DFT (LDA) run on stack of 5 WSe2 monolayers arranged AbA, BcB, CaC, AbA, BcB from bottom to top, sites lettered from the bottom, anions in capitals (remark: not checked against measurements) finished: spacing between the facing atomic planes of layers 1 and 2 (from the bottom) = 3.079 Å, spacing between the facing atomic planes of layers 2 and 3 (from the bottom) = 3.086 Å, spacing between the facing atomic planes of layers 3 and 4 (from the bottom) = 3.085 Å, spacing between the facing atomic planes of layers 4 and 5 (from the bottom) = 3.079 Å